Calculated properties

compound & symmetry & case & functional & ΔH$_{f}$ [eV per atom] \\
\hline
SmPd3S4 & Pm-3n, no. 223 & - & DFT-r2SCAN & -1.1 \\
Ca$_{8}$CrNb$_{7}$O$_{24}$(O$_{2}$)$_{4}$ & #1 & - & DFT-r2SCAN & -2.8 \\
V$_{5}$B$_{6}$ & #65 & spin-restricted & DFT-r2SCAN & -0.9 \\
Ca2NbO4 & Pbam & - & DFT-r2SCAN & -3.1 \\
HfTa$_{11}$Si$_{24}$ & #5 & - & DFT-r2SCAN & -0.5 \\
ErV$_{3}$O$_{9}$ & #15 & - & r2SCAN+U & -2.7 \\
RbCuTe$_{3}$ & #2 & - & r2SCAN+rVV10 & -0.4 \\
Ge$_{6}$SiO$_{8}$ & #216 & - & r2SCAN+rVV10 & -1.6 \\
Sc3Ru2Zn & P4/mmm & - & DFT-r2SCAN & -0.6 \\
KNdPdO$_{3}$ & #12 & - & DFT-r2SCAN & -2.1 \\
Pt$_{3}$ZrC$_{32}$S$_{16}$F$_{48}$ & #2 & - & r2SCAN+D4 & -1.1 \\
CuHg$_{2}$AlSe$_{4}$ & #82 & - & DFT-r2SCAN & -0.5 \\
Pb$_{15}$HgO$_{16}$ & #8 & - & HSE06+D3 & -1.0 \\
Hf$_{2}$MoTl & #123 & - & DFT-r2SCAN & -0.1 \\
WZnAl$_{2}$ & #129 & - & DFT-PBEsol & -0.1 \\
Sc$_{2}$RhIn & #123 & - & DFT-r2SCAN & -0.8 \\